Simulation summary

Compound & Case & Theory & Remark & Shortest interfacial O-Ni bond, adsorbate O to substrate Ni [Å] \\
\hline
O2 adsorbate on the clean (100) surface of nickel & undissociated, 1.04 molecules/nm² & RPBE & at best metastable, as a reacted form is lower in r2SCAN+rVV10 & 2.12 \\